{"formula": "CdSe5Zn4", "sg": "No. 160", "case": "Al_Zn defect, Wyckoff position 3a at (0, 0, 0.2), chemical potentials most favourable to the defect", "xc": "r2SCAN with HSE06 band edges", "formation energy (charge +1, Fermi level at VBM) [eV]": -1.17, "formation energy (charge 0, Fermi level at VBM) [eV]": 0.71}
{"formula": "C24H32CuN4O6(100) surface", "sg": "No. 2", "case": "terminated by H (out of CH3) over H (out of CH2), CH (out of CH2), H, CO, CH2 (out of CH3) and H, from the bulk band edges", "xc": "r2SCAN+rVV10", "electron affinity [eV]": 3.30}